Simulation summary

| Crystal | System | Theory | Remark | ¹¹⁵In C_Q [MHz] |
|---|---|---|---|---|
| low-density a-InGaZnO$_4$ (ρ = 5.24 g/cm³) | In atom (bonded to 5 O at 2.04 to 2.35 Å), pristine, quenched model 7 | LAK on r2SCAN geometries | such values missed their lab check, which had only other elements; a learned potential made the glass | 233 |